Computed values

When a freestanding sheet of BiSbSe3 (two layers, parallel, Se over a deeper Se) is calculated with PBE+D4, the calculated band gap is 0.37 eV.
When hexagonal WMoNi6 (P-6m2) is calculated with DFT (LDA), the calculated band gap is 0.00 eV.
We ran HSE06@PBE on a freestanding sheet of WSe2 (tungsten diselenide) (two layers, turned 180°, Se over Se) and found that its calculated band gap is 2.04 eV.
We ran DFT-r2SCAN on TiZrSi (Cmcm) and found that its calculated band gap is 0.00 eV.